DFT results

crystal, space group, case, functional, remark, result
cubic lanthana, "Ia-3, cubic", "Pb_{La}, at the 8a Wyckoff position with 6 O nearest neighbours, average distance 2.45 Å", hybrid DFT (HSE06), "spin-orbit coupling matters here, and is left out; r2SCAN misplaces the host's 4f levels; a charge may not be stable; the host's gap may be too narrow; this method missed its lab check", double acceptor level (2-/-) above Ev 4.54 eV; double acceptor level (2-/-) below Ec 0.40 eV; triple acceptor level (3-/2-) above Ev 4.60 eV; triple acceptor level (3-/2-) below Ec 0.34 eV
zinc-blende GaSb, F-43m, "Cr on Ga's site, in its lowest form at each charge", DD-r2SCAN, not checked against measurements, "acceptor level (-/0) above Ev 0.30 eV; linear pressure coefficient of ε(0/-1) − E_VBM 5 meV/GPa; pressure coefficient of the (0/-1) transition level relative to the conduction band, as depth below the CBM 139 meV/GPa"
calcium fluoride, "Fm-3m, cubic", Rh_{Ca}, r2SCAN with HSE06 band edges, less sure for a partly filled d or f shell; a charge may not be stable; an unsure finite-size correction; the host's gap may be too narrow, transition level (5-/3-) above Ev 9.39 eV; transition level (5-/3-) below Ec 0.06 eV
zinc-blende gallium(III) arsenide, "F-43m, cubic", "v_{As}-Sn_{Ga} pair, spin magnetic moments of 1 and 0 μB in charge states +1 and 0, respectively, metastable in charge state +1", DD-r2SCAN, one charge is never the lowest (negative U), donor level (0/+) above Ev 0.51 eV; donor level (0/+) below Ec 0.84 eV
iron interstitial in amorphous HfO2, -, "ground-state site in each structural model, averaged over models", r2SCAN+rVV10 on r2SCAN geometries, not checked against measurements; a learned potential made the glass; charge or spin leaves the guest in some cells, donor level (0/+) above Ev 3.47 eV; acceptor level (-/0) above Ev 3.84 eV
an extra Co atom in amorphous GeSe, -, mean over cells' lowest sites, DFT (r2SCAN), not checked against measurements; a learned potential made the glass, triple donor level (2+/3+) above Ev 0.13 eV
magnesia, "Fm-3m, cubic", "Ni_{Mg}, charge-state-specific ground-state geometry", hybrid DFT (HSE06), not checked against measurements, "donor level (0/+) above Ev 1.01 eV; linear pressure coefficient of ε(+1/0) − E_VBM 9 meV/GPa; pressure coefficient of the (+1/0) transition level relative to the conduction band, as depth below the CBM 56 meV/GPa"
ordered Ga0.5Al0.5Sb, "P-4m2, tetragonal", "Li_{Al}, ordered alloy", r2SCAN+rVV10 with HSE06 band edges + a hydrogenic model with r2SCAN's band mass, "spin-orbit coupling matters here, and is left out", acceptor level (-/0) above Ev 0.02 eV; acceptor level (-/0) below Ec 1.07 eV; double acceptor level (2-/-) above Ev 0.09 eV; double acceptor level (2-/-) below Ec 1.01 eV
monoclinic hafnia, "P2_1/c, monoclinic", "Sn_{Hf}-Ba_{Hf} pair, charge-state-specific ground-state geometry", hybrid DFT (HSE06), not checked against measurements, "double acceptor level (2-/-) above Ev 1.73 eV; linear pressure coefficient of ε(-1/-2) − E_VBM 14 meV/GPa; pressure coefficient of the (-1/-2) transition level relative to the conduction band, as depth below the CBM -13 meV/GPa"
wurtzite GaN, P63mc, "Cd on Ga's site next to interstitial Li, in its lowest form at each charge", hybrid DFT (HSE06), not checked against measurements, "donor level (0/+) above Ev 0.08 eV; linear pressure coefficient of ε(+1/0) − E_VBM -3 meV/GPa; pressure coefficient of the (+1/0) transition level relative to the conduction band, as depth below the CBM 41 meV/GPa"
β-silicon nitride, -, "H_{i}-v_{N} pair, N site type: 3 × Si at mean 1.74 Å, spin polarization 0 μB at q = 0 and 1 μB at q = -1, metastable minimum used for q = 0", HISS, one charge is never the lowest (negative U); this method missed its lab check, acceptor level (-/0) above Ev 4.56 eV; acceptor level (-/0) below Ec 2.06 eV
BiSbTe3, P2/m, "Sn on Bi's site, an ordered alloy", DD-RSH-CAM + a hydrogenic model with r2SCAN's band mass, "an unsure finite-size correction; spin-orbit coupling matters here, and is left out; this method missed its lab check", acceptor level (-/0) above Ev 0.00 eV; acceptor level (-/0) below Ec 0.47 eV
diamond cubic silicon, -, "O_{i}-Pt_{Si} pair, μ_tot(q = +1) = 1 μB, μ_tot(q = 0) = 0 μB", hybrid DFT (HSE06), -, donor level (0/+) above Ev 0.08 eV; donor level (0/+) below Ec 1.06 eV
tetragonal perovskite BTO, -, Ag_{Ba}, r2SCAN with HSE06 band edges, the perfect host is probably unstable at 0 K; less sure for a partly filled d or f shell; the host's gap is unsure; this method missed its lab check, transition level (-/+) above Ev 0.93 eV; transition level (-/+) below Ec 2.38 eV
cubic Sc2O3, Ia-3, "Na on Sc's site, on the 8a site with 6 O neighbours at a mean 2.12 Å", hybrid DFT (HSE06), the host's gap may be too narrow, transition level (2-/0) above Ev 1.20 eV; transition level (2-/0) below Ec 4.51 eV
cubic BAs, F-43m, "vanadium (V, which isn't a vacancy) on B's site, in its lowest form at each charge", hybrid DFT (HSE06), not checked against measurements, "acceptor level (-/0) above Ev 1.55 eV; linear pressure coefficient of ε(0/-1) − E_VBM -37 meV/GPa; pressure coefficient of the (0/-1) transition level relative to the conduction band, as depth below the CBM 30 meV/GPa"